Calculated properties

With r²SCAN, we obtain for W2Al (I4/mcm) a formation energy of 0.18 eV per atom.

Calculations on Pb5Si3 (Amm2) with r2SCAN+SOC yield a formation energy of 0.34 eV per atom.

With PET-MAD-S 1.6 (machine-learned potential), we obtain for OsRuSb4 (P2/m) a formation energy of -0.17 eV per atom.

Calculations on BaSrW2O8 (I-4) with LDA yield a formation energy of -2.96 eV per atom.